DFT (PBEsol) gives Al4GaInP6 (space group #156) a density of 3.126 g/cm³, a mean distance to the nearest neighbour of 2.374 Å, a lattice constant a of 3.911 Å, a lattice constant c of 19.18 Å, a mean distance from Ga to its 4 nearest neighbours of 2.379 Å and a mean distance from In to its 4 nearest neighbours of 2.488 Å.
DFT (PBEsol) gives Li3TlSe3 (space group Pm-3m) a density of 4.587 g/cm³, a mean distance to the nearest neighbour of 2.755 Å, a lattice constant a of 5.510 Å and a mean distance from Se to its 6 nearest neighbours of 2.755 Å.